Calculated properties

With HSE06 + SOC, we obtain for hole carriers in ordered In₀.₅Ga₀.₅F₃ in R3̄, No. 148 (remark: The holes are so heavy that they may hop rather than move in bands, which the calculation assumes) a thermopower at 900 K for a doping level of 1e+18 cm⁻³ of 921 μV K⁻¹, a thermopower at 900 K for a doping level of 1e+19 cm⁻³ of 722 μV K⁻¹, a thermopower at 900 K for a doping level of 1e+20 cm⁻³ of 524 μV K⁻¹ and a thermopower at 900 K for a doping level of 1e+21 cm⁻³ of 326 μV K⁻¹.

With r2SCAN + SOC, we obtain for hole carriers in Ba₂Ge in Pnma, No. 62 (remark: The undoped crystal's own electrons and holes change the coefficient by 10 μV/K or more up to 10¹⁸ per cm³ at 300 K, up to 10¹⁹ at 600 K and up to 10²⁰ at 900 K, and the second set's often at heavier doping and lower temperature too. Those values, of which some even have their sign reversed, hang on the gap, and on giving electrons and holes the same relaxation time. r2SCAN usually makes a gap too narrow. HSE06 gives these bands a gap of 0.33 eV) a thermopower at 900 K for a doping level of 1e+18 cm⁻³ of -30 μV K⁻¹ and a thermopower at 900 K for a doping level of 1e+19 cm⁻³ of 21 μV K⁻¹.

With r2SCAN + SOC, we obtain for electrons in CuP10 in P-1 (remark: The undoped crystal's own electrons and holes change the coefficient by 10 μV/K or more up to 10¹⁸ per cm³ at 900 K, and the second set's often at heavier doping and lower temperature too. Those values hang on the gap, and on giving electrons and holes the same relaxation time. r2SCAN usually makes a gap too narrow. HSE06 gives these bands a gap of 1.67 eV) a thermopower at 900 K for a doping level of 1e+21 cm⁻³ of -109 μV K⁻¹.

With HSE06 + SOC, we obtain for mobile electrons in Ti₂FePtSb₂ in I4̄2d, No. 122 a thermopower at 900 K for a doping level of 1e+18 cm⁻³ of -834 μV K⁻¹, a thermopower at 900 K for a doping level of 1e+19 cm⁻³ of -646 μV K⁻¹, a thermopower at 900 K for a doping level of 1e+20 cm⁻³ of -448 μV K⁻¹ and a thermopower at 900 K for a doping level of 1e+21 cm⁻³ of -253 μV K⁻¹.

With r2SCAN + SOC, we obtain for mobile electrons in AuScSnTe₃ in P2₁/m, No. 11 (remark: The undoped crystal's own electrons and holes change the coefficient by 10 μV/K or more up to 10¹⁸ per cm³ at 300 K, up to 10¹⁹ at 600 K and up to 10²⁰ at 900 K, and the second set's often at heavier doping and lower temperature too. Those values, of which some even have their sign reversed, hang on the gap, and on giving electrons and holes the same relaxation time. r2SCAN usually makes a gap too narrow) a thermopower at 900 K for a doping level of 1e+19 cm⁻³ of 0 μV K⁻¹.

Calculations on holes in MoNiP2 in P63/mmc with HSE06 + SOC yield a thermopower at 900 K for a doping level of 1e+18 cm⁻³ of -3 μV K⁻¹ and a thermopower at 900 K for a doping level of 1e+19 cm⁻³ of -3 μV K⁻¹.

Calculations on mobile electrons in MgSb₄Te₇ in P3̄m1, No. 164 with r2SCAN + SOC (remark: The undoped crystal's own electrons and holes change the coefficient by 10 μV/K or more up to 10¹⁸ per cm³ at 300 K, up to 10¹⁹ at 600 K and up to 10¹⁹ at 900 K, and the second set's often at heavier doping and lower temperature too. Those values hang on the gap, and on giving electrons and holes the same relaxation time. r2SCAN can close a real gap. HSE06 gives these bands a gap of 0.12 eV) yield a thermopower at 900 K for a doping level of 1e+18 cm⁻³ of -12 μV K⁻¹ and a thermopower at 900 K for a doping level of 1e+19 cm⁻³ of -51 μV K⁻¹.

With HSE06 + SOC, we obtain for mobile electrons in YAs₃O₉ in Cc, No. 9 a thermopower at 900 K for a doping level of 1e+21 cm⁻³ of -46 μV K⁻¹.